Simulation summary

Compound; Functional; Remark; Result
C2/m Sc2Si2O7(010) on P63mc BeO(10-10); r2SCAN+rVV10 with HSE06 band edges; -; "VBO (film relative to the substrate) -0.24 eV; CBO (film relative to the substrate) -3.45 eV"
magnesium silicon arsenide (001) (I-42d) on top of cadmium tin phosphide (100) (I-42d); HSE06 hybrid DFT; not checked against measurements; "VBO (film relative to the substrate) 0.05 eV; CBO (film relative to the substrate) 0.60 eV"
bismuth (01-12)/single-layer MoSi2N4 junction; r2SCAN+rVV10 with HSE06 band edges; this method failed a lab check: a barrier's change between two contacts, against spectra; "n-type barrier height 0.396 eV; p-type barrier height 1.981 eV"
Hf2Ge (101) (I4/mcm) on a RbTmO2 (10-11) (R-3m) substrate; r2SCAN+rVV10; this method failed a lab check: work of separation; interface separation energy 1.37 J m-2
Ca2PI (0001) (R-3m) on a hafnium disulfide (0001) (P-3m1) substrate; r2SCAN+rVV10; -; "interface separation energy 0.14 J m-2; shortest film–substrate distance 3.65 angstrom; dipole-induced potential shift at the interface -0.28 eV"
strontium titanate/potassium tantalate heterostructure, (001) orientation, at the in-plane lattice constant of KTaO3; a dielectric-dependent hybrid with spin–orbit coupling; -; "VBO (first layer relative to the second layer) 0.402 eV; calculated bandgap of the first layer 3.371 eV; calculated bandgap of the second layer 3.775 eV"
Pm-3n Mo3Si(100) on Pnma GeS(001); r2SCAN+rVV10; -; "shortest film–substrate distance 2.32 angstrom; dipole-induced potential shift at the interface -0.70 eV"
InAlAs2 (001) with a ScRu overlayer; r2SCAN with HSE06 band edges; this method failed its lab check; "n-type barrier height 0.38 eV; p-type barrier height 0.98 eV"
gallium nitride (0001) with a Ti2AlN overlayer; r2SCAN meta-GGA; -; interfacial energy per unit area (γ_int) -1.45 J m-2
4H-SiC (000-1) with a ScIr2 overlayer; r2SCAN meta-GGA; -; interfacial energy per unit area (γ_int) 0.90 J m-2
hafnium nitride (100)/single-layer WSSe (Se side down) junction; r2SCAN+rVV10 with HSE06 band edges; this method failed a lab check: a barrier's change between two contacts, against spectra; "n-type barrier height 0.349 eV; p-type barrier height 1.581 eV"
I4/mcm CuAl2(110) on Pnma SrSnO3(010); r2SCAN+rVV10 with HSE06 band edges; this method failed a lab check: a barrier's change between two metals on one substrate; "n-type barrier height -0.05 eV; p-type barrier height 3.62 eV"
yttrium orthoferrite (110) (Pnma) on top of Sr3P2O8 (0001) (R-3m); r2SCAN+rVV10 with HSE06 band edges; -; "VBO (film relative to the substrate) 0.81 eV; CBO (film relative to the substrate) -3.10 eV"
P-3m1 Ge2Sb2Te5(0001) on F-43m SiC(110); r2SCAN+rVV10; -; "interface separation energy 0.91 J m-2; shortest film–substrate distance 2.19 angstrom; dipole-induced potential shift at the interface -0.56 eV"
Co2MnAl (111) (Fm-3m)/thorium dioxide (111) (Fm-3m) stack; r2SCAN+rVV10 with HSE06 band edges; this method failed a lab check: a barrier's change between two metals on one substrate; "n-type barrier height 2.00 eV; p-type barrier height 4.03 eV"
I41/amd Mo2N(001) on Pbam PbZrO3(001); r2SCAN+rVV10; this method failed a lab check: work of separation; interface separation energy 2.75 J m-2
zirconia (110) (Pca21) on a copper(I) chloride (110) (F-43m) substrate; r2SCAN+rVV10; -; "interface separation energy 1.10 J m-2; shortest film–substrate distance 1.86 angstrom; dipole-induced potential shift at the interface -0.98 eV"
interface between W3Ga and amorphous alumina; r2SCAN meta-GGA; "a learned potential made the glass; this method failed a lab check: effective work function on HfO₂"; effective work function 3.982 eV
I-42d AgAlS2(110) on Fd-3m Si(110), fit 2; r2SCAN+rVV10 with dielectric-dependent hybrid r2SCAN band edges; this method missed its lab check; "VBO (film relative to the substrate) -1.95 eV; CBO (film relative to the substrate) 0.74 eV"
titanium nitride (001)/BaO-terminated barium titanate (001) (cubic perovskite structure) interface; r2SCAN+rVV10; the interface didn't stay intact; interfacial distance 2.30 angstrom
LaMg (100) (Pm-3m)/barium sulfide (100) (Fm-3m) stack; r2SCAN+rVV10 with HSE06 band edges; this method failed a lab check: a barrier's change between two metals on one substrate; "n-type barrier height 0.15 eV; p-type barrier height 2.92 eV"
nickel disilicide (111)/single-layer bismuth oxybromide junction; r2SCAN+rVV10; -; "work per unit area to rigidly separate the interface 0.255 J m-2; interlayer distance 3.308 angstrom; WF of the contact 4.679 eV; vacuum level change (sheet-covered minus bare surface) -0.045 eV"
germanium covered by amorphous Ta0.9Al0.1O2.4; r2SCAN with hybrid band edges; "a learned potential made the glass; this method failed its lab check"; "CBO (insulator minus the semiconductor) 1.615 eV; VBO (barrier for holes from the semiconductor into the insulator) 3.513 eV"
OsB2 on Ge(110); r2SCAN meta-GGA; -; interfacial energy per unit area (γ_int) 1.39 J m-2
scandium trialuminide (111)/lithium fluoride (110) (rock salt structure) interface; r2SCAN+rVV10 with HSE06 band edges; -; n-type barrier height 5.06 eV
F-43m ZnSe(110) on F-43m AlAs(110); r2SCAN+rVV10 with dielectric-dependent hybrid r2SCAN band edges; this method missed its lab check; CBO (film relative to the substrate) -0.14 eV
PtSn (10-10) (P63/mmc) on a titanium diselenide (0001) (P-3m1) substrate; r2SCAN+rVV10; -; "interface separation energy 0.65 J m-2; shortest film–substrate distance 2.71 angstrom; work function difference (film minus the substrate) -0.98 eV"
AlGaSb (Al fraction 0.9375)/In0.625Ga0.375As0.4375Sb0.5625 heterostructure, (001) orientation, at the in-plane lattice constant of GaSb; HSE06 with spin–orbit coupling; -; "CBO (second layer relative to the first layer) -1.051 eV; VBO (first layer relative to the second layer) -0.225 eV; calculated bandgap of the first layer 1.423 eV; calculated bandgap of the second layer 0.147 eV"
scandium trialuminide (111)/hafnium disilicide (101) (C49 structure) interface; r2SCAN+rVV10; -; "work of interfacial separation per unit area 2.30 J m-2; W_adh (upper limit 2 × metal surface energy) 2.30 J m-2; contact angle θ 58 deg; interfacial distance 1.91 angstrom"
4H-SiC covered by amorphous PrO1.29N0.14; r2SCAN with hybrid band edges; "a learned potential made the glass; 4f levels left out"; VBO (barrier for holes from the semiconductor into the insulator) 0.876 eV
Pm-3m FeNi3(100) on P3121 GeO2(10-11); r2SCAN+rVV10 with HSE06 band edges; this method failed a lab check: a barrier's change between two metals on one substrate; "n-type barrier height 1.18 eV; p-type barrier height 4.26 eV"
YNi2 (110) (Fd-3m) on a copper zinc germanium selenide (101) (I-42m) substrate; r2SCAN+rVV10; -; "shortest film–substrate distance 2.29 angstrom; dipole-induced potential shift at the interface -0.88 eV"